DFT results

ZrWSn2S8 [C2/m]; r2SCAN; unit-cell edge length a: 12.67 Å; lattice parameter b: 7.439 Å; c: 7.149 Å; mass density: 4.525 g/cm^3; avg. NN distance rNN: 2.482 Å; β angle of the conventional unit cell: 123.1 deg
matlockite-type BaFBr; revPBE (remark: doubtful); hole eff. mass (directional harmonic avg.): 1.597 m_0
Lu2Au2SnGe [P3m1], (1+1) SL; optB88-vdW; formation energy per atom: -0.69 eV atom⁻¹
ZrNbCN [P4/mmm], 3 + 3 superlattice; PBE; mass density: 7.396 g/cm^3; avg. NN distance rNN: 2.248 Å; unit-cell edge length a: 3.224 Å; c: 13.62 Å; average bond length from N to its 6 closest atoms: 2.279 Å; average bond length from C to its 6 closest atoms: 2.274 Å
Hf2Zr2CN3 [C2/m], (2+2) SL; vdW-DF-cx; average DOS within approximately ±0.4 eV of the Fermi level: 0.275 states/eV per atom
ZrTiCl2F2 [P-6m2], (1+1) SL; SevenNet-l3i5 (machine-learned potential); formation energy per atom: -1.92 eV atom⁻¹
CdInAlS4, sheet, two layers, parallel, S over S; RPBE+D3 (remark: doubtful); CBM depth below vacuum: 3.93 eV
WGe2 [I4/mmm]; LDA; V/N: 14.6 Å^3/atom
Ti2Ni2SiGe [R3m], (1+1) SL; PBEsol; V/N: 14.3 Å^3/atom
NiC [Cmcm]; PBE; average DOS within approximately ±0.4 eV of the Fermi level: 0.541 states/eV per atom
VS2, isolated sheet, bilayer, one layer rotated by 180°, S directly above S; LDA (remark: doubtful); electron work function: 6.27 eV
Ga2TeSe, isolated sheet, bilayer, one layer rotated by 180°, Te directly above Ga; PBE+D3(BJ); unit-cell edge length a: 3.932 Å; avg. NN distance rNN: 2.518 Å; vertical height h between the lowest and highest atoms: 13.08 Å; vertical separation of the two layer centers: 8.162 Å
InGaSe2, isolated sheet, bilayer, parallel stacking, Se over In; r2SCAN+rVV10 (remark: doubtful); CBM depth below vacuum: 4.68 eV
SnS2, isolated sheet, bilayer, one layer rotated by 180°, S directly above S; optB88-vdW; ionization potential: 6.94 eV
NbMo3 [R-3m]; r2SCAN; V/N: 16.2 Å^3/atom
Zn4TeSeS2 [Pm], (2+2) SL; LDA; hole eff. mass (directional harmonic avg.): 0.307 m_0
ZrTaCP [P4/mmm]; LAK; average DOS within approximately ±0.4 eV of the Fermi level: 0.378 states/eV per atom
GeSb2S4, sheet, two layers, parallel, S over S; LDA (remark: doubtful); electron work function: 4.89 eV
Ta2SnPbS4 [P-3m1], (1+1) SL; WC; calculated band gap: 0.00 eV
InZnSiN3 [Cc]; r2SCAN; average bond length from Zn to its 4 closest atoms: 2.056 Å
AsSI [Pnma]; PBE+D3(BJ); V/N: 26.4 Å^3/atom
LaThZn4 [Pmmm], (1+1) SL; r2SCAN; average bond length from La to its 14 closest atoms: 3.282 Å
MoSTe [P63mc]; PBE+D3(BJ); static dielectric constant ε0: 17.7
Y2Ag2MgSn [P3m1], (1+1) SL; AM05 (remark: doubtful: it includes the strain energy of another functional's geometry); formation energy per atom: -0.37 eV atom⁻¹